Computed values

SiO$_{2}$ on polar GaN surfaces, O atom (bonded to 1 Si at 1.59 Å and 1 Ga at 1.79 Å with an angle of 129°; 3.7 Å from the defect's centre; 0.9 Å into the amorphous SiO2 from the interface at the Ga face (0001) of GaN) at an N vacancy with added F (charge 0; 0.2 Å into the GaN from the interface at the Ga face (0001) of GaN) in a stack by HSE06 ΔSCF (remark: atoms' shifts narrowly missed their lab check; one small model of the interface) -> O 1s chemical shift relative to the same atom in the absence of the defect -0.79 eV